Chevrel-phase Mo3Se4(10-11) slab, sites: 1 | RPA, on RPBE's structures | RPA adsorption energy of OH 0.15 eV
ZrTaC2 in R-3m | r²SCAN | average volume per atom 12.0 Å³/atom